First-principles data

- rhombohedral LaAlO3 (R-3c, no. 167), lanthanum monovacancy (V_La), ground-state configuration in each charge state: HSE06 hybrid DFT (remark: rough, as the host's stress is far from linear; not checked against measurements) lowest principal value of the elastic dipole (positive if it expands the crystal) (charge -3, Fermi level at the valence band top) -1.7 eV, middle principal value of the elastic dipole (positive if it expands the crystal) (charge -3, Fermi level at the valence band top) -1.7 eV, highest principal value of the elastic dipole (positive if it expands the crystal) (charge -3, Fermi level at the valence band top) 4.1 eV
- gaseous SiH2I2, name: diiodosilane: ωB97M-V without VV10//ωB97X-D3(BJ) (remark: not checked against measurements) mean static electronic polarizability 14.4 Å³
- Ta(NH2)F3*-to-Ta(HF)(NH)F2* step on an ε-TaN(10-11) slab terminated by N atoms: r²SCAN+rVV10//rev-vdW-DF2 (remark: the same calculation in rev-vdW-DF2 missed its lab check) activation barrier from the adsorbed reactant 2.22 eV
- pseudomorphic Ir/Rh(100): r²SCAN+rVV10 (remark: this method missed its lab check on wetting) energy per atom to add monolayer 1 from the unstrained bulk metal (negative if it wets) 0.25 eV, energy per atom to add monolayer 2 from the unstrained bulk metal 0.00 eV, energy per atom to add monolayer 3 from the unstrained bulk metal 0.02 eV, change in surface energy from the first monolayer, against the bulk metal 0.56 J/m², binding energy per atom of the first monolayer against free atoms (positive if bound) 7.33 eV, energy per atom to bury the first monolayer under the substrate's top layer -0.31 eV